We ran ωB97M-V/SMD//B3LYP-D4 on the aqueous cleavage of the Si-O bond of SiF3-OAs(OH)2 (a cluster model of arsenic-doped oxide) by F⁻ (3 extra explicit H2O, [etchant] = 1 M, associative pathway) (remark: this method missed its lab check; the change with temperature is unreliable) and found that its Gibbs energy barrier at 80 °C (largest rise from the reactants or any minimum reached first) is 42.1 kJ/mol and its log10 of the Eyring rate per bond in s⁻¹ (80 °C, 1 mol/L of etchant) is 6.6.